Calculated properties

[LDA] Mn2ZnTe3 (space group P-3m1, #164), -1.5% [0001] uniaxial strain, lateral dimensions fixed: magnetization M = 1.22 Bohr magnetons per atom
[PBE] ZrNiB (space group Pmmn, #59): magnetization M = 0.00 Bohr magnetons per atom
[PBE] MgNiO2 (space group C2/m, #12), under biaxial strain of +1.5% in the (001) plane (remark: doubtful): magnetization M = 0.17 Bohr magnetons per atom
[PBE+U] Sr4Cr6WO16 (space group C2, #5): magnetization M = 0.00 Bohr magnetons per atom